Simulation summary

monoclinic ordered KTa0.5Nb0.5O3 (space group Pm, #6), biaxially strained by -3% in the (001) plane by HSE06@PBE => computed band-gap energy 3.67 eV [experiment: unstrained KTa0.5Nb0.5O3 (alloy): band gap 3.6 eV]